Within PBEsol, Bi$_{2}$InSc$_{3}$O$_{4}$ (space group No. 38) (remark: doubtful: the cell and its end members may not have kept one structure) is found to have an energy of mixing from Sc2BiO2 and In2BiO2 in the I4/mmm structure of -7.059 meV/atom.